Simulation summary

DD-r²SCANH with spin-orbit coupling predicts that Tl₂WO₆ in P2/c, No. 13 has a calculated energy gap of 2.70 eV. DFT (r2SCAN) predicts that KO₂ in Immm, No. 71 has a shear modulus of 13 GPa and an elastic modulus of 34 GPa. DFT (PBEsol) predicts that V₆CN in P-1, No. 2 has a total magnetic moment per atom of 0.00 Bohr magnetons per atom. G0W0 with spin-orbit coupling gives Ga₂Al₂GeSb₂Te in C2, No. 5 a calculated energy gap of 1.30 eV. DFT (r2SCAN) gives Sc₃ThHfCN₄ in C2/m, No. 12 a shear modulus of 114 GPa and an elastic modulus of 282 GPa. r²SCAN+rVV10 predicts that a neutral Te vacancy in Ca8MgCd3As4Te6 in P-3m1 (Te-rich) has a formation energy E_f of 4.53 eV. DFT (r2SCAN) predicts that Sc₆PtCu₂₆Al₃ in P-4m2, No. 115 has a formation energy of -0.28 eV per atom. DFT (r2SCAN) predicts that In₂Te₂Se in R-3m, No. 166 has a formation energy of -0.43 eV per atom. SCAN gives CaAs₂O₆ in P-31m, No. 162 an average volume per atom of 11.4 Å^3/atom. DFT (r2SCAN) predicts that Fe₂₄TeS₄₇ in Pm, No. 6 has an average volume per atom of 13.7 Å^3/atom. DFT (r2SCAN) gives half-Heusler ThPtSn (elements: metals) (remark: another defect is cheaper) an energy cost of the most favourable interchange of two atoms of different species of 4.12 eV. r²SCAN+rVV10 predicts that Ag₂HgSiTeSe₃ in Cm, No. 8 has a formation energy of -0.24 eV per atom.